First-principles data

compound; case; theory; remark; Gibbs free energy of association of the separated reactants into the reactant complex at 25 °C [kJ/mol]; Gibbs energy of activation Δ‡G for TS1 measured from the isolated reactants (formation of the Y-O bond, 25 °C) [kJ/mol]; Gibbs free energy of the first intermediate (bond intact, new non-water ligand on the metal) relative to the separated reactants at 25 °C [kJ/mol]; free energy of intermediate 2, with the bond unbroken and a new non-aqua ligand on the metal centre, relative to the isolated reactants at 25 °C [kJ/mol]; IM3 free energy (ΔG) measured from the separate reactants at 25 °C with a new group other than water attached to the metal before bond cleavage [kJ/mol]; relative Gibbs energy of TS4 (Y-O bond breaking, 25 °C, separated reactants set to zero) [kJ/mol]
breaking of the Y-O bond in a cluster model of Y2O3, YF2(H2O)-OY(OH)2(H2O), by aqueous H2O2 along a pathway that preserves the latter's O-O bond; extra explicit waters: 3, etchant: 1 M, path: new group binds to the metal first; PBE0-D3(BJ)/SMD//B3LYP-D4; "this method missed its lab check; includes the metal's uptake of water; the metal may hold too few waters; forms with a further bridge, which can be much lower, were left out"; -68.9; -52.4; -58.6; -74.5; -72.3; -37.5